Crystal & Space group & System & Functional & Remark & Result & measured \\
\hline
Mg2TiSiO6 & R3 & +3% uniaxial strain along [0001], other dimensions held & PBE0 & - & theoretical lowest direct bandgap 5.889 eV & - \\
CuCo & P-6m2 & uniaxial strain ε = -1.6% along [11-20] & MEAM (force field) & - & volume 11.6 Å3/atom & - \\
Al3GaN4 & P-4m2 & - & PBEsol & - & electron band mass 0.37 m₀ & - \\
Hf3GeO8 & Pmm2 & - & MACE-MPA-0 (machine-learned potential) & - & E_form -3.12 eV atom⁻¹ & - \\
AgNi2NaF7 & C2/c & - & r2SCAN & - & net spin moment 0.09 μ_B/atom & - \\
Lu2Co3Si5 & Ibam & - & r2SCAN & - & DOS within ~0.4 eV of E_F 0.430 states/eV per atom; spin polarisation near the Fermi level -0.38 %; largest on-site spin moment 0.533 μB & - \\
Mo2WTaSe8 & P-6m2 & - & r2SCAN & - & DOS within ~0.4 eV of E_F 0.184 states/eV per atom & - \\
AuTe2I & Pmma & -1.6% uniaxial strain along [010] & SCAN & - & theoretical E_gap 0.00 eV & - \\
Al2SiO5 & Cmcm & - & PBE+D3 & - & E − E(P-1) 89.73 meV atom⁻¹ & - \\
Al9NbTi2 & C2/m & - & r2SCAN & - & volume 15.7 Å3/atom & - \\
6H-SiC & - & - & r2SCAN+D4 & - & electron band mass 0.48 m₀ & electron mass = 0.69 m_e (6H) \\
GaInP2 & R-3m & - & PBEsol & - & DOS within ~0.2 eV of E_F 0.529 states/eV per atom; Fermi velocity averaged over the Fermi surface 7.090 10⁵ m/s; direction-averaged Drude plasma frequency 7.045 eV; ab-plane unscreened plasma frequency 7.033 eV; ω_p ∥ c 7.069 eV; bulk resistivity × MFP, directional mean 8.554 10⁻¹⁶ Ω m² & - \\
W3NbS8 & Pmm2 & +0.75% shear deformation between [100] and [001] & PBE+D3(BJ) & - & DOS within ~0.4 eV of E_F 0.229 states/eV per atom; E(ε) − E(0) 0.271 meV atom⁻¹; tangential stress 0.673 GPa & - \\
NiAgAsBr & R3m & - & PBE+SOC & - & DOS within ~0.2 eV of E_F 0.667 states/eV per atom; Fermi velocity averaged over the Fermi surface 3.223 10⁵ m/s & - \\
Zn3Mg2O5 & R3m & -2.25% biaxial (11-20) strain at constant perpendicular cell length & PBEsol & - & electron band mass 0.23 m₀ & - \\
zinc-blende GaP & F-43m & - & HSE06 & - & theoretical E_gap 2.33 eV & band gap = 2.26 eV (approximate) \\
Mg2ZrTiO6 & P4/mmm & - & AM05 & - & theoretical lowest direct bandgap 1.044 eV & - \\
LiSr & Pm-3m & - & PBE & - & DOS within ~0.2 eV of E_F 0.999 states/eV per atom; Fermi velocity averaged over the Fermi surface 5.052 10⁵ m/s & - \\
NbTiN2 & Pmm2 & - & r2SCAN & - & E_form -1.47 eV atom⁻¹ & - \\
NiO & P4/nmm & cell parameters taken from SnO & LDA & - & net spin moment 0.53 μ_B/atom & - \\
Al2Ga2AsSb3 & R3m & ε = -2.25% along [0001], all other strain components zero & LDA & - & theoretical E_gap 0.42 eV & - \\
WMoSe4 & - & sheet, +1.5% uniaxial strain in its plane, at right angles to a shortest lattice vector, other dimensions held & PET-MAD-S 1.6 (machine-learned potential) & without LO-TO splitting & maximum zone-center phonon frequency (no LO-TO splitting) 338 cm⁻¹ & - \\
Sn3AlBa4 & Pmm2 & +3.6% biaxial (001) strain at constant perpendicular cell length & PBE & - & DOS within ~0.2 eV of E_F 0.534 states/eV per atom; E(ε) − E(0) 19.06 meV atom⁻¹; average of the two in-plane principal stresses (tension taken as positive) 2.069 GPa & - \\
Zn2Cd2STe3 & Cm & - & PET-OMAD-S (machine-learned potential) & - & lowest optical phonon frequency at Γ (imaginary shown as negative) 31.34 cm⁻¹ & - \\